First-principles data

tetragonal Ga4Fe5Si (P4/mmm) was studied in PBEsol+DMFT, where its largest screened d-shell local moment in the paramagnetic phase equals 0.713 Bohr magnetons, its largest instantaneous d-shell moment m_inst equals 1.812 Bohr magnetons and its QP mass enhancement equals 1.709.
orthorhombic InCu3O6 (Cmmm) was studied in PBEsol+DMFT, where its largest screened d-shell local moment in the paramagnetic phase equals 0.405 Bohr magnetons, its largest instantaneous d-shell moment m_inst equals 1.018 Bohr magnetons and its QP mass enhancement equals 1.635.